DFT results

| crystal | space group | system | theory | length of the most stretched W–W bond at 12.5% tensile strain [angstrom] | length of the most stretched W–W bond at 15% tensile strain [angstrom] | length of the most stretched W–W bond at 17.5% tensile strain [angstrom] | length of the most stretched W–W bond at 20% tensile strain [angstrom] |
|---|---|---|---|---|---|---|---|
| W | Im-3m | in tension along [100], other stresses relaxed | r2SCAN | 3.563 | 3.642 | 3.721 | 3.800 |